Calculated properties

1. SiCl3F adsorbed on Si/Ti-terminated Ti5Si3(0001): detailed balance with unit sticking on r²SCAN+rVV10//rev-vdW-DF2 (remark: the same calculation in rev-vdW-DF2 missed its lab check on binding energies; run without spin, with rev-vdW-DF2's change with spin added; the program warned about an electronic state) log10 k$_{des}$(200 °C) in s⁻¹ -8.2, log10 k$_{des}$(300 °C) in s⁻¹ -4.0, log10 k$_{des}$(400 °C) in s⁻¹ -1.0
2. TaAs (space group I4$_{1}$md, no. 109), isolated 0.59 nm thick (001) slab, 4 atomic layers, unlike faces with the top one Ta-terminated, with 8.4 O atoms/nm² adsorbed in an ordered layer on the top face, 300 K, current along the more conductive in-plane <100> axis: DFT-r2SCAN (remark: not checked against measurements) ballistic electrical conductance per unit width with a rigid -0.2 eV shift of the Fermi level 3.05 G₀/nm, ballistic electrical conductance per unit width with a rigid -0.1 eV shift of the Fermi level 3.61 G₀/nm, ballistic electrical conductance per unit width with a rigid +0.1 eV shift of the Fermi level 4.17 G₀/nm, ballistic electrical conductance per unit width with a rigid +0.2 eV shift of the Fermi level 4.21 G₀/nm
3. single Co adatom on the Ta(110) surface whose outermost layer is one-quarter Mo: r²SCAN+rVV10 (remark: functionals disagree on its spin; the added element's arrangement is assumed) nearest Mo neighbor distance at the minimum-energy binding site 2.42 Å, adsorption height at the most stable site, measured from the clean surface's topmost atom 1.67 Å, Bader charge at the most stable site -0.48 e, absolute value of the Hirshfeld-projected spin moment on the adatom, most stable site 1.78 μ_B
4. beta-Ga2O3 (space group C2/m), In on Ga's site next to Si on Ga's site, charge +1, on the Ga site with 6 O at 1.94 to 2.07 Å and the Ga site with 4 O at 1.84 to 1.87 Å, atom: O with 1 Si at 1.64 Å, 1 Ga at 1.88 Å and 1 In at 2.16 Å, 1.6 Å from the defect: DFT-r2SCAN O Bader charge q (ground state) -1.48 e, defect-induced change in the Bader charge on oxygen -0.18 e
5. Sn substituting for Cu at the (211) twin boundary in θ-CuAl2, 1.36 solute atoms per nm²: r²SCAN + Landauer transport (remark: this method missed its lab check on pure metals' clean boundaries; may include another fault beside the boundary; a lower, rearranged form isn't counted; may not be converged) excess specific resistance relative to the clean boundary 0.028 fΩ m², specific resistance 0.942 fΩ m², mean electron reflectivity 47.3 %, area-normalised Landauer conductance, G/A 0.5015 ×10¹⁵ S/m²
6. cubic Y$_{2}$O$_{3}$ (space group Ia-3, no. 206), Ge$_{Y}$–Ge$_{Y}$ center, charge 0, on the Y site with 6 O at 2.25 to 2.33 Å and the Y site with 6 O at 2.28 Å, atom: Ge with 4 O at 1.77 to 1.82 Å, part of the defect: PBEsol ΔSCF on r²SCAN geometries (remark: such values missed their lab check) Ge 2p BE shift referenced to the germanium-on-yttrium defect with charge +1 -0.38 eV
7. wurtzite GaN (space group P63mc), Zn on Ga's site next to a vacancy of N, charge +1, spin 1/2, about Cs symmetry, nucleus: Ga with 3 N at 1.89 Å, 3.51 Å from the atom with the most spin: PBEsol on HSE06 geometries (remark: this charge is never the stable one; the isotropic part lacks core polarization) Fermi contact term for ⁶⁹Ga 52.6 MHz, anisotropic part (A∥ − a$_{iso}$)/2 of the ⁶⁹Ga hyperfine interaction 24.1 MHz
8. reaction Rh(MeCp)(chd)* → Rh(cyclo[C(CH2)CHCHCHCH])(chd)* + H* on Rh(111) precovered with 5.7 NH per nm², 1.57 nm² cell, chd: 1,3-cyclohexadiene: RPBE//rev-vdW-DF2 (remark: the barrier may be far too high, as the path may not begin at the reactant's lowest pose; any barrier to entering the layer is left out) saddle-point energy with respect to the gaseous reactant 2.33 eV